DFT results

With revTPSS, we obtain for inverse Heusler RuMn2Si (remark: doubtful) a density of states within about 0.4 eV of the Fermi level of 0.428 states/eV per atom and a largest spin moment on one atom of 2.571 μB.
With DFT-PBEsol, we obtain for ordered NiGe0.25Si0.75 (R3) a density of states within about 0.4 eV of the Fermi level of 0.382 states/eV per atom.
With SCAN, we obtain for neutral antisite P on the Sb sublattice (P_Sb) in ordered InP0.5Sb0.5 (R3m) (28-atom simulation cell) (remark: doubtful) a density of states within about 0.4 eV of the Fermi level of 0.034 states/eV per atom.
Calculations on neutral antisite W on the Mo sublattice (W_Mo) (site 2 of 2) in Mo2WTaSe8 (Pmm2) (24-atom simulation cell) with PBE+D3(BJ) (remark: doubtful) yield a density of states within about 0.4 eV of the Fermi level of 0.273 states/eV per atom.
With DFT-PBEsol, we obtain for a neutral Ge vacancy defect (Vac_Ge) (site 1 of 2) in Si2CGe (P3m1) (32-atom simulation cell) a density of states within about 0.4 eV of the Fermi level of 0.173 states/eV per atom.
Calculations on Sn substituting for Ga (next to 3 As and 1 Sb) in InGa2AsSb2 (P3m1) (1 in 8) with DFT (LDA) yield a density of states within about 0.4 eV of the Fermi level of 0.133 states/eV per atom.
With PBE+D3(BJ), we obtain for a neutral S vacancy defect (Vac_S) (site 3 of 7) in Mo3NbS7Se (P3m1) (36-atom simulation cell) a density of states within about 0.4 eV of the Fermi level of 0.248 states/eV per atom.
With DFT-PBEsol, we obtain for Cd2Ni3Ti3Si (Amm2) a density of states within about 0.4 eV of the Fermi level of 0.770 states/eV per atom.
With DFT-PBEsol, we obtain for Ti3WSi3Ge (Pm) a density of states within about 0.4 eV of the Fermi level of 0.586 states/eV per atom.
Calculations on WC-type zirconium monotelluride with RPBE yield a density of states within about 0.4 eV of the Fermi level of 0.295 states/eV per atom.
Calculations on the (0 1 0) facet of orthorhombic platinum silicide (5.4-Å-thick slab) with DFT-PBE yield a density of states within about 0.4 eV of the Fermi level of 0.425 states/eV per atom.
With DFT-PBEsol, we obtain for Ni substituting for Co in Heusler TiCo2Sn (Fm-3m) (12.5% Ni) a density of states within about 0.4 eV of the Fermi level of 0.633 states/eV per atom, a net spin moment of the cell of 6.814 μB and a largest spin moment on one atom of 1.052 μB.